DFT results

At the Boltzmann equation in r²SCAN level, Sc₂UO₆ (scandium uranium oxide) (space group No. 150) (temperature: 300) shows an isotropic average of the lattice thermal conductivity at room temperature at the r2SCAN level of 3.66 W m-1 K-1, a lowest directional κ_L at room temperature (r2SCAN, phonon BTE) of 3.57 W m-1 K-1, a ratio of maximum to minimum directional lattice thermal conductivity at room temperature from the Boltzmann transport equation with the r2SCAN functional of 1.08, an average phonon broadening relative to mode frequency at room temperature from the BTE with the r2SCAN functional of 2.31 % and a relative coherence contribution to the lattice thermal conductivity at room temperature (BTE, r2SCAN) of 16.42 %. According to Boltzmann equation in r²SCAN, Mg4Te3Se (space group Pmn21) (temperature: 300) has an isotropic average of the lattice thermal conductivity at room temperature at the r2SCAN level of 8.71 W m-1 K-1, a lowest directional κ_L at room temperature (r2SCAN, phonon BTE) of 7.97 W m-1 K-1, a ratio of maximum to minimum directional lattice thermal conductivity at room temperature from the Boltzmann transport equation with the r2SCAN functional of 1.24, an average phonon broadening relative to mode frequency at room temperature from the BTE with the r2SCAN functional of 0.76 % and a relative coherence contribution to the lattice thermal conductivity at room temperature (BTE, r2SCAN) of 1.04 %. At the Boltzmann equation in r²SCAN level, MgCd2O3 (space group P-3m1) (temperature: 300) shows an isotropic average of the lattice thermal conductivity at room temperature at the r2SCAN level of 6.35 W m-1 K-1, a lowest directional κ_L at room temperature (r2SCAN, phonon BTE) of 5.97 W m-1 K-1, a ratio of maximum to minimum directional lattice thermal conductivity at room temperature from the Boltzmann transport equation with the r2SCAN functional of 1.10, an average phonon broadening relative to mode frequency at room temperature from the BTE with the r2SCAN functional of 3.47 % and a relative coherence contribution to the lattice thermal conductivity at room temperature (BTE, r2SCAN) of 6.71 %. According to Boltzmann equation in r²SCAN, CuMnGaSe₃ (copper manganese gallium selenide) (space group No. 9) (temperature: 300) (remark: without scattering by spins) has an isotropic average of the lattice thermal conductivity at room temperature at the r2SCAN level of 4.6 W m-1 K-1, a lowest directional κ_L at room temperature (r2SCAN, phonon BTE) of 4.32 W m-1 K-1 and a ratio of maximum to minimum directional lattice thermal conductivity at room temperature from the Boltzmann transport equation with the r2SCAN functional of 1.15.